Computed values

formula & symmetry & theory & hole mass (harmonic mean over directions) [m_e] \\
\hline
RbNbI4Cl2 & P-1 & AM05 & 0.461 \\